DFT results

BaHIS (space group P6_3mc, no. 186) by SevenNet-0 (machine-learned potential) => formation energy from the elements -1.42 eV atom⁻¹
AsIn4NP2 (space group Pm, no. 6) by r²SCAN => Debye temperature from elastic constants 292.2 K
Zr2Pt6B (space group Fm-3m), on the lattice of V2Pt6B by MACE-MPA-0 (machine-learned potential) => bulk modulus B_0 286 GPa
BiBrCaS2 (space group C2/m, no. 12) by r²SCAN => hole conductivity effective mass (directional harmonic mean) 2.448 m0